Simulation summary

hexagonal Co₃O₁₄Sb₄Zn in #173 by r²SCAN+U => cell volume per atom 12.8 Å³ per atom
monoclinic GeLi₃S₂ in #10, (001) face by DFT-r2SCAN => surface energy σ 0.27 J/m^2
orthorhombic Fe₄Si₂Tb in #58 by DFT-r2SCAN => degree of spin polarisation of a current flowing in the best direction 0.00 %, maximal altermagnetic spin-splitting energy 0.00 eV, avg. altermagnetic splitting ΔE_avg 0.000 eV, stabilization energy of the best altermagnetic state over the best non-altermagnetic state -20.2 meV per magnetic atom
monoclinic BaCaCrF₇ in #13 by DFT-HSE06 => cell volume per atom 14.3 Å³ per atom